PET-OMat-S (machine-learned potential) predicts that ScB₅N₆ (P6̄m2) (remark: doubtful: it includes the strain energy of another functional's geometry) has a formation energy of -0.17 eV/atom.

DFT (PBEsol) gives WNi2Cu (Fm-3m) a formation energy of 0.10 eV/atom.